DFT results

diamond cubic silicon in Fd-3m, No. 227, (Ge_Si + S_Si) complex, charge +2, atom: Si with 3 Si at 2.36 Å and 1 S at 2.40 Å, 2.4 Å from the defect / r2SCAN ΔSCF (remark: such values missed their lab check; one k-point can split like atoms by about 0.3 eV; the frozen core may make Si's shifts 10 to 20% too large) / Si 2p BE shift due to initial-state effects, relative to the perfect lattice 1.58 eV